Simulation summary

With HSE06 (partly with r²SCAN force constants) + T-matrix and Boltzmann transport, we obtain for interstitial H (H_i) in 4H-silicon carbide (space group P63mc) (4H polytype, charge +1, no free-carrier scattering, 1e20 defects/cm³, averaged over directions) (remark: the same calculation in r2SCAN missed its lab check on dopants that give free carriers; the defect's scattering is probably a little low; rough, as an atom is too loosely held to be harmonic) a lattice thermal conductivity κL at room temperature for a boundary mean free path of 20 nm of 28.6 W/(m·K), a lattice thermal conductivity κL at room temperature for a boundary mean free path of 100 nm of 70.0 W/(m·K) and a lattice thermal conductivity κL at room temperature for a boundary mean free path of 1000 nm of 130 W/(m·K).